formula	symmetry	system	functional	total energy per atom referenced to zero strain [meV atom⁻¹]	σ (uniaxial, tension positive) [GPa]
ordered Sn0.5Ge0.5O	P4/nmm, No. 129	+2% [100] uniaxial strain	rev-vdW-DF2	0.199	0.075